First-principles data

Formula	Symmetry	Method	Calculated density [g/cm3]	E_hull (compound itself excluded from the hull) [meV atom⁻¹]
SrNd2Ga2O7	P42/mnm, no. 136	DFT-r2SCAN	6.94	9